Calculated properties

According to DD-PBE0 on HSE06 geometries, Nb on Hf's site next to Sr on Hf's site in monoclinic HfO2 (P21/c) (charge 0, spin 1/2, about C1 symmetry, nucleus: O with 2 Hf at 2.03 to 2.09 Å, 1 O at 2.08 Å and 1 Sr at 2.37 Å, with the most spin) (remark: this charge is never the stable one) has an isotropic ¹⁷O hyperfine coupling a of -51.6 MHz, an axial ¹⁷O hyperfine coupling b (A∥ = a + 2b) of -88.0 MHz, a quadrupole coupling eQVzz/h of ¹⁷O of -8.71 MHz and a net spin on the atom (in its Voronoi cell) of 0.538 electrons.

According to DD-PBE0 on HSE06 geometries, a palladium dopant on a zirconium site in baddeleyite (ZrO2) (charge -1, spin 1/2, about C1 symmetry, nucleus: O with 2 Zr at 2.00 to 2.08 Å and 1 Pd at 2.24 Å, 2.24 Å from the atom with the most spin) has an isotropic ¹⁷O hyperfine coupling a of -87.2 MHz, an axial ¹⁷O hyperfine coupling b (A∥ = a + 2b) of -19.9 MHz, a quadrupole coupling eQVzz/h of ¹⁷O of -3.00 MHz and a net spin on the atom (in its Voronoi cell) of 0.127 electrons.

According to DFT-HSE06, the germanium-oxygen pair (Ge_La–O_i) in hexagonal La2O3 (charge 0, spin 1/2, about C1 symmetry, nucleus: O with 4 La at 2.31 to 2.62 Å, part of the defect, 5.65 Å from the atom with the most spin) (remark: this charge is never the stable one) has an isotropic ¹⁷O hyperfine coupling a of 0.02 MHz, an axial ¹⁷O hyperfine coupling b (A∥ = a + 2b) of -0.06 MHz, a quadrupole coupling eQVzz/h of ¹⁷O of -1.48 MHz, a field-gradient asymmetry η of 0.08 and a net spin on the atom (in its Voronoi cell) of 0.000 electrons.

At the PBEsol on HSE06 geometries level, the fluorine-lithium pair (F_O–Li_Ga) in beta-Ga2O3 (C2/m) (charge +2, spin 3/2, on the Ga site with 4 O at a mean 1.84 Å and the O site with 4 Ga at a mean 2.01 Å, about Cs symmetry, nucleus: O with 1 Li at 1.88 Å and 2 Ga at 2.02 Å, with the most spin) (remark: the ground state is unsure) shows an isotropic ¹⁷O hyperfine coupling a of -8.50 MHz, an axial ¹⁷O hyperfine coupling b (A∥ = a + 2b) of -33.4 MHz, a quadrupole coupling eQVzz/h of ¹⁷O of -9.82 MHz and a net spin on the atom (in its Voronoi cell) of 0.726 electrons.

According to DD-PBE0 on HSE06 geometries, the zirconium-oxygen pair (Zr_Y–O_i) in C-type Y2O3 (charge 0, spin 1/2, on the Y site with 6 O at a mean 2.28 Å, about C1 symmetry, nucleus: O with 4 Y at 2.23 to 2.32 Å, 2.82 Å from the atom with the most spin) (remark: this charge is never the stable one) has an isotropic ¹⁷O hyperfine coupling a of -5.51 MHz, an axial ¹⁷O hyperfine coupling b (A∥ = a + 2b) of -4.48 MHz, a quadrupole coupling eQVzz/h of ¹⁷O of -0.74 MHz and a net spin on the atom (in its Voronoi cell) of 0.024 electrons.

According to r2SCAN on HSE06 geometries, the fluorine-gallium pair (F_O–Ga_Al) in alpha-Al2O3 (charge 0, spin 1/2, about C1 symmetry, nucleus: O with 3 Al at 1.85 to 1.98 Å and 1 Ga at 2.02 Å, 2.02 Å from the atom with the most spin) (remark: this charge is never the stable one; in a test radical the isotropic part was over 25% off the all-electron value) has an isotropic ¹⁷O hyperfine coupling a of -13.8 MHz and an axial ¹⁷O hyperfine coupling b (A∥ = a + 2b) of -2.36 MHz.

At the DD-PBE0 on HSE06 geometries level, a silver dopant on a hafnium site in ordered Hf0.5Zr0.5O2 (Pc) (polar orthorhombic phase, Hf and Zr in alternate (001) planes, charge -2, spin 1/2, about C1 symmetry, nucleus: O with 1 Hf at 2.06 Å, 1 Zr at 2.06 Å and 1 Ag at 2.10 Å, 2.1 Å from the atom with the most spin) shows an isotropic ¹⁷O hyperfine coupling a of -57.8 MHz, an axial ¹⁷O hyperfine coupling b (A∥ = a + 2b) of -21.5 MHz, a quadrupole coupling eQVzz/h of ¹⁷O of -3.59 MHz and a net spin on the atom (in its Voronoi cell) of 0.129 electrons.

According to r2SCAN on HSE06 geometries, the lanthanum-lanthanum pair (La_Hf–La_Hf) in zircon-type HfSiO4 (charge -1, spin 1/2, about C2h symmetry, nucleus: O with 1 Si at 1.60 Å, 1 Hf at 2.09 Å and 1 La at 2.50 Å, 2.47 Å from the atom with the most spin, mean of 2 alike) (remark: in a test radical the isotropic part was over 25% off the all-electron value) has an isotropic ¹⁷O hyperfine coupling a of -12.2 MHz and an axial ¹⁷O hyperfine coupling b (A∥ = a + 2b) of -17.8 MHz.

According to r2SCAN on HSE06 geometries, a technetium dopant on a titanium site in rutile TiO2 (P42/mnm) (charge +2, spin 1/2, about C2 symmetry, nucleus: O with 3 Ti at 1.93 to 1.97 Å, 5.45 Å from the atom with the most spin, mean of 4 alike) (remark: in a test radical the isotropic part was over 25% off the all-electron value) has an isotropic ¹⁷O hyperfine coupling a of -2.00 MHz and an axial ¹⁷O hyperfine coupling b (A∥ = a + 2b) of -0.08 MHz.

At the DD-PBE0 on HSE06 geometries level, a silver dopant on a silicon site in α-quartz SiO2 (charge +1, spin 1, about C1 symmetry, nucleus: O with 1 Si at 1.63 Å and 1 Ag at 1.89 Å, 3.15 Å from the atom with the most spin) (remark: a lower, rearranged state exists; may be spin-contaminated) shows an isotropic ¹⁷O hyperfine coupling a of -11.1 MHz, an axial ¹⁷O hyperfine coupling b (A∥ = a + 2b) of -31.6 MHz, a quadrupole coupling eQVzz/h of ¹⁷O of -9.75 MHz and a net spin on the atom (in its Voronoi cell) of 0.365 electrons.

At the DD-PBE0 on HSE06 geometries level, a technetium dopant on a zinc site in wurtzite ZnO (charge +3, spin 1, about C3v symmetry, nucleus: O with 4 Zn at 1.90 to 2.00 Å, 4.36 Å from the atom with the most spin, mean of 6 alike) shows an isotropic ¹⁷O hyperfine coupling a of -0.81 MHz, an axial ¹⁷O hyperfine coupling b (A∥ = a + 2b) of -0.36 MHz, a quadrupole coupling eQVzz/h of ¹⁷O of -0.83 MHz and a net spin on the atom (in its Voronoi cell) of 0.003 electrons.